compound, symmetry, theory, result
In4N3P, P-43m, GGA-PBEsol, lowest optical phonon at the zone centre (negative if imaginary) 92.70 cm⁻¹
trigonal Li2SrSiO4, P3121, GGA-PBE, calculated smallest direct gap 5.130 eV